First-principles data

Crystal, System, Functional, Remark, "Energy of the transition state less that on the clean surface, both relative to the gas [eV]"
cleavage of adsorbed SiBr into coadsorbed Br and Si on an Mo(110) surface with a preexisting Si coverage of 14.3 nm⁻², supercell area of 1.12 nm², optB88-vdW//rev-vdW-DF2, "the same calculation in rev-vdW-DF2 missed its lab check on clean surfaces' barriers; the surface itself rearranges; a lower path, on which other bonds change too, may exist; the clean surface's value is doubtful", 1.87
reaction Ru(acac)2(CO)2* → Ru(acac)(CO)2* + acac* on Ru(0001) precovered with 1.3 acac per nm², "1.59 nm² cell, acac: acetylacetonate", rev-vdW-DF2, "this method missed its lab check on clean surfaces' barriers; the barrier may be too high, as the path starts above the reactants' lowest state; the saddle is mainly another motion than the bond's breaking; the clean surface's value is doubtful", 0.41